When Li<sub>7</sub>Mn<sub>4</sub>CoO<sub>12</sub> (C2, no. 5) (ε<sub>biax</sub> = +1% in the (001) plane) is calculated with PBEsol (remark: not the ground state), the net magnetization is 0.6 Bohr magnetons per atom. When Ti<sub>2</sub>CrN<sub>3</sub> (Immm, no. 71) (ε<sub>biax</sub> = -1.6% in the (001) plane) is calculated with PBEsol, the net magnetization is 0.3 Bohr magnetons per atom. In the lab, Co (P63/mmc) shows a saturation moment per atom of 1.7 μB (0 K). We ran MS2 on cobalt (Cmcm, no. 63) and found that its net magnetization is 1.8 Bohr magnetons per atom. When CrSi (F-43m) is calculated with SCAN, the net magnetization is 1.0 Bohr magnetons per atom. We ran r2SCAN on MnFe<sub>3</sub>Pd<sub>2</sub>Pt<sub>2</sub> (P4mm, no. 99) (-3.6% [001] uniaxial strain) and found that its net magnetization is 2.0 Bohr magnetons per atom. When FeCo<sub>2</sub>Ni (P4/mmm, no. 123) (ε<sub>biax</sub> = +1.2% in the (001) plane) is calculated with PBEsol, the net magnetization is 1.6 Bohr magnetons per atom. We ran PBE+U on Ca<sub>2</sub>Cr<sub>2</sub>GeO<sub>7</sub> (P-42<sub>1</sub>m, no. 113) and found that its net magnetization is 0.5 Bohr magnetons per atom. We ran r2SCAN on FePt<sub>2</sub>Ni<sub>9</sub> (P4/mmm, no. 123) and found that its net magnetization is 0.9 Bohr magnetons per atom. We ran HSEsol on a 2D slab of cobalt(II) chloride (uniaxial strain ε<sub>yy</sub> = +1%, y in-plane and ⊥ shortest lattice vector) and found that its net magnetization is 1.0 Bohr magnetons per atom. When La<sub>2</sub>FeScO<sub>6</sub> (P4/mmm, no. 123) (P = 10 GPa) is calculated with r2SCAN, the net magnetization is 0.3 Bohr magnetons per atom. When NaMnAs (P4/nmm, no. 129) (ε<sub>biax</sub> = +1.2% in the (110) plane) is calculated with LDA, the net magnetization is 0.0 Bohr magnetons per atom. When MnFePtNi (P4mm, no. 99) is calculated with PBE (remark: doubtful), the net magnetization is 0.0 Bohr magnetons per atom. We ran LDA on FeNiO<sub>2</sub> (P4/mmm, no. 123) and found that its net magnetization is 1.4 Bohr magnetons per atom. We ran r2SCAN+rVV10 on V<sub>2</sub>S<sub>3</sub>Te (Imm2, no. 44) and found that its net magnetization is 0.3 Bohr magnetons per atom. We ran WC on Pd<sub>3</sub>PtNi<sub>8</sub> (C2/m, no. 12) and found that its net magnetization is 0.5 Bohr magnetons per atom. When cubic cobalt(II) oxide (Fm-3m, no. 225) is calculated with PBEsol (remark: not the ground state; doubtful), the net magnetization is 1.5 Bohr magnetons per atom. When HfZr<sub>2</sub>VO<sub>8</sub> (Pmm2, no. 25) is calculated with r2SCAN, the net magnetization is 0.1 Bohr magnetons per atom. We ran rSCAN on TiBiFe2O6 (R3, rhombohedral) and found that its net magnetization is 0.0 Bohr magnetons per atom. When VPtTe<sub>4</sub> (P2/m, no. 10) ((001)-plane biaxial strain: +2%, cell clamped out of plane) is calculated with LDA, the net magnetization is 0.3 Bohr magnetons per atom. We ran PBEsol on FePtPdNi (R3m) (+2% biaxial strain in the (10-10) plane) and found that its net magnetization is 1.0 Bohr magnetons per atom. We ran revTPSS on BaFe<sub>2</sub>HfO<sub>6</sub> (P4/mmm, no. 123) and found that its net magnetization is 0.2 Bohr magnetons per atom. When Cs<sub>4</sub>Fe<sub>3</sub>HgF<sub>12</sub> (R-3m, no. 166) is calculated with r2SCAN, the net magnetization is 0.6 Bohr magnetons per atom. When Ti<sub>3</sub>Co<sub>3</sub>Ge<sub>2</sub>Si (P-62m, no. 189) (ε<sub>biax</sub> = +0.5% in the (0001) plane) is calculated with PBE, the net magnetization is 0.1 Bohr magnetons per atom. When Co<sub>2</sub>PdNi<sub>3</sub> (P3m1, no. 156) (ε<sub>biax</sub> = -4.5% in the (0001) plane) is calculated with WC, the net magnetization is 0.9 Bohr magnetons per atom. We ran HSE06 on CuCrS2 (P-3m1) and found that its net magnetization is 0.8 Bohr magnetons per atom. We ran rev-vdW-DF2 on FeZnTe<sub>2</sub> (P-4m2, no. 115) ((001)-plane biaxial strain: +3.6%, cell clamped out of plane) and found that its net magnetization is 0.0 Bohr magnetons per atom. In the lab, Fe2MoO4 (inverse spinel, Fd-3m) shows a saturation moment per atom of 0.0257 μB (0 K). When molybdenum ferrite (Imma, no. 74) is calculated with PBE+U, the net magnetization is 0.3 Bohr magnetons per atom. When Cd<sub>2</sub>Mn<sub>2</sub>O<sub>7</sub> (Fd-3m, no. 227) is calculated with r2SCAN, the net magnetization is 0.4 Bohr magnetons per atom. We ran r2SCAN on Ta<sub>3</sub>VS<sub>10</sub> (P4mm, no. 99) and found that its net magnetization is 0.1 Bohr magnetons per atom. When Fe<sub>5</sub>Co<sub>2</sub>PdNi<sub>2</sub> (P4/mmm, no. 123) (P = 2 GPa) is calculated with vdW-DF-cx, the net magnetization is 1.9 Bohr magnetons per atom. We ran LDA on TiIn (P-6m2) and found that its net magnetization is 0.0 Bohr magnetons per atom. When Pb<sub>3</sub>SnRu<sub>2</sub>O<sub>9</sub> (P4/mmm, no. 123) (ε<sub>biax</sub> = +0.5% in the (110) plane) is calculated with PBE, the net magnetization is 0.3 Bohr magnetons per atom.